Simulation summary

- boron in place of carbon close to where SiO2 meets the polar surfaces of the 4H polytype of SiC, 3.8 Å inside 4H-SiC from interface 1, SiO2/4H-SiC on the (0001) Si face: r²SCAN (remark: one site in one model; the same calculation in HSE06 missed its lab check) ε(0/-1) − E_VBM, 4H-SiC 0.39 eV